Within DD-RSH-CAM, rhenium substituting for aluminum (Re_Al) in Al8SbAs7 [F-43m, #216] (site 16e of an ordered alloy, neighbours 3×As and 1×Sb, ⟨d⟩ = 2.49 Å) (remark: spin-orbit coupling matters here, and is left out; less sure for a partly filled d or f shell; a charge may not be stable) is found to have a (2+/+) thermodynamic transition level above the valence band edge of 0.21 eV, a (2+/+) thermodynamic transition level below the conduction band edge of 1.57 eV, a (0/-) thermodynamic transition level above the valence band edge of 1.76 eV and a (0/-) thermodynamic transition level below the conduction band edge of 0.03 eV. Within RPBE on r2SCAN geometries, dissolved Ti in RuSi [Pm-3m] (rich limits set by the pure elements or spontaneous vacancies, ignoring other compounds) (remark: the same calculation in r2SCAN missed its lab check) is found to have a Ru-rich equilibrium activation enthalpy of diffusion via V_Si, with its most stable site as the zero of energy of 3.45 eV and an equilibrium activation energy for diffusion by the Si vacancy mechanism, relative to its most stable site (Si-rich limit) of 3.92 eV. the reaction Cu(hfac)* → Cu(CF3C(O)CC(CF3)O)* + H* on Al/Cu-terminated θ-CuAl2(101) (hfac: hexafluoroacetylacetonate) was studied in RPBE//rev-vdW-DF2 (remark: this method puts whole depositions too far uphill), where its energy change of the surface reaction, each species adsorbed on its own equals 0.46 eV. Within DD-PBE0 on HSE06 geometries, a sulfur–tin defect pair (S_O–Sn_Hf) in monoclinic hafnium oxide [P2_1/c, #14] (charge +1, spin 1/2, on the O site with 3 Hf at a mean 2.08 Å, about C1 symmetry, nucleus: Hf with 6 O at 2.06 to 2.18 Å and 1 S at 2.48 Å, 2.48 Å from the atom with the most spin) (remark: this charge is never the stable one) is found to have a spin density integrated over the atom's Voronoi cell of -0.002 electrons. interstitial H in amorphous In-Sn-Zn-O with an In:Sn:Zn atomic ratio of 1:1:1 (averaged across samples) was studied in hybrid DFT (HSE06) (remark: a learned potential made the glass; not checked against measurements; the RPA puts such levels lower in energy), where its E_CBM − ε(+1/-1) for the lowest-energy site at each q (hydride only at q = -1) equals -1.25 eV. Within hybrid DFT (HSE06), bromine substituting for oxygen (Br_O) in rhombohedral barium titanate [R3m, #160] (μ_i = μ_i(pure element) for every species) (remark: not checked against measurements) is found to have a formation energy with the Fermi level at midgap of 3.78 eV, a preferred defect charge q with the electron chemical potential at mid-gap of 1 e, a defect formation energy of the +1 charge state for E_F at the valence band edge of 1.71 eV and a defect formation energy of the 0 charge state for E_F at the valence band edge of 5.67 eV. Within DD-PBE0 on HSE06 geometries, platinum substituting for titanium (Pt_Ti) in rutile titanium dioxide (charge -1, spin 1/2, about D2h symmetry, nucleus: Pt with 6 O at 2.02 to 2.08 Å, part of the defect and with the most spin) (remark: transition-metal guests' couplings missed their lab check; much of the isotropic part may be the PAW potential's error; the orbital term is left out, and may be large) is found to have an isotropic hfcc for ¹⁹⁵Pt of -293 MHz. The reaction Nb-O + H2 → Nb-H + H-O of one molecule with one Nb-O bond in amorphous Nb2O5 (at one 1.86 Å bond picked as typical, with the attacked Nb bonded to 6 O, and the leaving O to 2 Nb at an angle of 145° to the bond, in the product) was studied in r2SCAN+rVV10 (remark: a learned potential made the glass; other bonds change too; reducing the cations instead may be far more favourable; the attacked bond doesn't fully break), where its Bader charge on Nb at the site of attack equals 2.75 e, its net atomic charge of the leaving O from Bader analysis equals -1.28 e, its q_Bader(attacking H of the molecule) equals -0.38 e and its QTAIM charge of the transferred H atom equals 0.65 e. Within r2SCAN+rVV10, a shorted FeCAP made of (001)-oriented Pca21 Hf0.5Zr0.5O2 and (111)-oriented, nitrogen-terminated ZrN electrodes (8 cation layers, ordered alloy, rock-salt ZrN strained to match the film, abrupt interfaces, single domain, polarization referenced to cubic fluorite) (remark: not checked against measurements) is found to have an average out-of-plane polar cation–anion displacement in the bulk of 0.29 Å. Mn on Ga's site next to Si on Ga's site in wurtzite GaN [P63mc] (charge +1, spin 2, about Cs symmetry, nucleus: Ga with 4 N at 1.93 to 1.95 Å, 3.23 Å from the atom with the most spin, mean of 2 alike) was studied in hybrid DFT (HSE06), where its nuclear quadrupole coupling constant (NQCC) of gallium-69 equals -2.39 MHz, its EFG asymmetry parameter η equals 0.27, its spin density integrated over the atom's Voronoi cell equals 0.012 electrons, its s-orbital spin population in the atom's PAW sphere equals 0.003 electrons, its net p-electron spin within the atom's projector augmented-wave sphere equals 0.005 electrons and its d-projected spin magnetization within the atom's PAW sphere equals 0.003 electrons. Within r2SCAN-D4//ωB97X-D3(BJ), the gas-phase reaction Hf(CH3O)(MeCp)2(CH3) + cyclo[CH2SiH2CH2SiH2] → Hf(CH2SiH2CH2SiH2(cyclo[CHCHCHCHC(CH3)]))(CH3O)(MeCp)(CH3) (second reactant: a molecular model of a carbosilane ring of two Si; surface modeled: a low-k organosilicate) (remark: not checked against measurements) is found to have a Δ_rH(298 K) of 35.4 kJ mol⁻¹. Within r2SCAN+rVV10//rev-vdW-DF2, the decomposition of surface-bound N2H4 to surface-bound NH2NH and H on Rh(111) with 11.9 coadsorbed F atoms per nm² (in-plane cell area 1.01 nm²) (remark: the same calculation in rev-vdW-DF2 missed its lab check on clean surfaces' barriers; a lower path, on which other bonds change too, may exist; the slab's lower magnetic state isn't used) is found to have an intrinsic activation energy of the surface step, from the adsorbed reactant of 2.47 eV, a reverse E_a relative to isolated adsorbed products of 1.22 eV and a ΔE_TS relative to the clean surface (gas-phase reference for both) of -0.16 eV. A Ga atom (neighbours O at 1.81, 1.84 and 1.90 Å; H at 1.59 Å; nearest metal Zn at 2.95 Å; 1.59 Å from the defect) at an O vacancy holding one H (charge -1; as H on metal; the missing O was bonded to 2 In and 1 Ga; nearest metals In at 1.8 Å, In at 1.8 Å, Ga at 2.1 Å, In at 3.1 Å and Ga at 3.2 Å) in amorphous In-Ga-Zn-O (In:Ga:Zn = 4:2:3) was studied in LAK ΔSCF on r2SCAN geometries (remark: not checked against measurements; a learned potential made the glass; it may ionize in a larger cell; metals trap two of the electrons, and in HSE06 such forms are almost never as stable as charge +1; without the cell's charged background, about 0.2 eV higher per unit of positive charge), where its XPS chemical shift ΔE_b of the Ga 2p level relative to its mean in the defect-free film equals 0.18 eV. An aluminum–arsenic defect pair (Al_Si–As_Si) in α-quartz silica [P3_221, #154] (N↑ − N↓ equivalent to 1 μB at q = -1 and 0 μB at q = -2) was studied in hybrid DFT (HSE06) (remark: one charge is never the lowest (negative U); the pair isn't bound at some charges; such values missed their lab check), where its reorganisation energy λ for q = -1, starting at the q = -2 equilibrium geometry equals 1.61 eV, its Huang–Rhys factor in charge state -1, starting from the geometry of charge state -2 equals 40, its effective harmonic phonon energy of the q = -1 potential energy curve in the -1/-2 configuration coordinate diagram equals 34 meV, its reorganisation energy λ for q = -2, starting at the q = -1 equilibrium geometry equals 1.86 eV, its Huang–Rhys factor in charge state -2, starting from the geometry of charge state -1 equals 43 and its effective harmonic phonon energy of the q = -2 potential energy curve in the -1/-2 configuration coordinate diagram equals 38 meV. Within DFT (r2SCAN), a Zn atom (bonded to 4 O; 3.39 Å from the defect) at an O vacancy holding one H (charge -1; as H on metal; the missing O was bonded to 1 In, 1 Ga and 1 Zn; nearest metals Zn at 1.5 Å, In at 2.1 Å, Ga at 2.5 Å, Zn at 3.3 Å and Zn at 3.4 Å) in amorphous In-Ga-Zn oxide (In:Ga:Zn = 5:1:3) (remark: not checked against measurements; a learned potential made the glass; it may ionize in a larger cell; metals trap two of the electrons, and in HSE06 such forms are almost never as stable as charge +1; without the cell's charged background, about 0.2 eV higher per unit of positive charge; with the core hole its sign may differ) is found to have a ΔE_B(Zn 1s, initial state) with respect to the pristine-film Zn average of 0.28 eV and a Zn 1s binding energy shift without final-state effects, relative to the same atom in the absence of the defect of -0.10 eV. Vacancy-mediated nickel diffusion in TiSi2 (titanium disilicide) [Cmcm, #63] (replacing silicon, paired with a silicon vacancy, with a < c < b) was studied in RPBE on r2SCAN geometries (remark: not checked against measurements; activation energies built on it missed their lab check), where its E_m in the (010) plane equals 1.27 eV, its E_m (3D), upper bound equals 2.24 eV and its peak energy of the highest impurity–vacancy exchange step, measured from the most strongly bound impurity–vacancy pair equals 1.27 eV. Within DD-PBE0 on HSE06 geometries, a tantalum–yttrium defect pair (Ta_Hf–Y_Zr) in HfZrO4 (HZO) [Pc, #7] (polar orthorhombic phase, Hf and Zr in alternate (001) planes, charge +1, spin 1/2, about C1 symmetry, nucleus: O with 2 Hf at 2.05 to 2.28 Å and 1 Zr at 2.17 Å, 2.39 Å from the atom with the most spin) (remark: a lower, rearranged state exists) is found to have a Fermi contact hyperfine coupling a_iso of ¹⁷O of -32.4 MHz, a ¹⁷O anisotropic HFCC A_aniso (A∥ = A_iso + 2A_aniso) of -43.6 MHz, a ¹⁷O nuclear quadrupole coupling e²Qq/h of -4.32 MHz and a spin density integrated over the atom's Voronoi cell of 0.267 electrons. interstitial H in a-InGaZnO4 at a reduced density of 5.53 g/cm³ (mean over sites, E_F = E_c, versus ½H2) was studied in DD-PBE0 (remark: a learned potential made the glass; not checked against measurements), where its ΔE_f (charge +1) equals -0.17 eV. Within ωB97M-V/SMD//B3LYP-D4, Ge-Si bond oxidation in an aqueous medium with HO2⁻ as the oxidant (SiGe represented by a Ge(SiH3)(OH)2-SiH3 cluster) (stepwise oxidation mechanism, 2 additional explicit waters, etchant concentration 1 mol/L) (remark: this method missed its lab check) is found to have an electronic energy of the first transition state (Si-O bond formation) relative to the separated reactants of -45.9 kJ mol⁻¹, an electronic energy of the first intermediate relative to the separated reactants (with the bond whole) of -66.9 kJ/mol, a ΔE_elec of the Ge–Si bond-breaking transition state TS2 vs. separated reactants of -48.2 kJ mol⁻¹, an electronic energy of the second intermediate relative to the separated reactants (with the bond broken and nothing in its place) of -85.1 kJ/mol and an electronic energy of the third transition state relative to the separated reactants (Ge-O forms and O-O breaks) of -38.5 kJ/mol. a bilayer of H-MoSeTe (Te-Mo-Se from the bottom) on H-MoSeTe (Se-Mo-Te from the bottom) sliding from AbA BaB to AbA CbC stacking (sites lettered from the bottom, anions in capitals) was studied in r2SCAN+rVV10 (remark: not checked against measurements), where its ideal interlayer shear strength for sliding from AbA BaB stacking equals 724 MPa. Within r2SCAN+rVV10, a surface Al atom (bonded to 9 Al, and to B of the adsorbate; level with the adsorbate-free surface's top heavy atom; one of 2 alike) beside the adsorbed product of the step BCl3 → BCl2* + Cl* on pristine Al(111) (θ = 0.91 nm⁻²) (remark: the product may have lower forms) is found to have an Al-Al bond length (min) of 2.80 Å, a max. Al-Al bond distance of 2.94 Å and a r(Al_surf–B_ads) of 2.23 Å. The band of the antisymmetric Si-N stretch of NH bonded to two Si (2 modes per cell) at the reacting site before the step N-H* + MoF6 → N-MoF5* + HF on β-Si3N4(0001) functionalized with NH2 at 6.0/nm² and NH at 6.0/nm² (in-plane cell area of 1.5 nm²) was studied in DFT-PBEsol (remark: such values missed their lab check in r2SCAN+rVV10; other bonds also changed, which the equation doesn't show; less sure, as it couples to atoms that were held), where its intensity-weighted average harmonic wavenumber equals 928 cm^-1. A Zn atom (bonded to 5 O; 2.30 Å from the defect) at an O vacancy (charge +2; the missing O was bonded to 2 In and 2 Zn; nearest metals Zn at 2.3 Å, Zn at 2.3 Å, In at 2.7 Å, In at 3.0 Å and Zn at 3.0 Å) in a-InZnO (In:Zn = 1:2) was studied in DFT (r2SCAN) (remark: such values missed their lab check; a learned potential made the glass), where its ⁶⁷Zn quadrupole coupling constant (C_Q) equals 20.7 MHz and its EFG asymmetry parameter η equals 0.17. Within dielectric-dependent range-separated hybrid r2SCAN, Re on Sn's site in free-standing monolayer 1T-SnS2 (remark: such values missed their lab check) is found to have a (+/0) thermodynamic transition level above the valence band edge of 0.84 eV, a (+/0) thermodynamic transition level below the conduction band edge of 2.74 eV, a (+1/0) charge transition level relative to the vacuum level of -7.18 eV, a (0/-) thermodynamic transition level above the valence band edge of 2.61 eV, a (0/-) thermodynamic transition level below the conduction band edge of 0.97 eV and a (0/-1) charge transition level relative to the vacuum level of -5.41 eV.